First-principles data

- antifluorite Li2O(110) surface, film thickness 11.3 Å: HSE06 electron affinity χ 1.09 eV
- ScAu4Zn3 (P4/mmm, No. 123), neutral Au vacancy (V(Au)), 32-atom supercell: r2SCAN average outward displacement of the defect's nearest neighbors -0.075 Å, largest atomic shift in the host crystal 0.357 Å